DFT results

rev-vdW-DF2 predicts that the reaction Pt(CH3)(cod)* → Pt(CH3)* + cod* on Si-terminated PtSi(011) (axes b < a < c) (cod: 1,5-cyclooctadiene) (remark: a much lower path may exist; DFT didn't follow the whole path) has a Pt–C distance in the transition state, breaking bond of 2.83 Å, a ν_imag of the transition state (magnitude, slab frozen) of 100 1/cm, a net QTAIM charge on the adsorbate in the transition state of -0.85 e and an E_ZPE(TS) − E_ZPE(IS) of -0.09 eV.